Computed values

[PBEsol+DMFT] PtNi5 (P-6m2, hexagonal): largest lasting moment of a d shell in the paramagnet = 0.428 μB, largest instantaneous moment of a d shell = 1.050 μB, mass enhancement of the quasiparticles = 2.437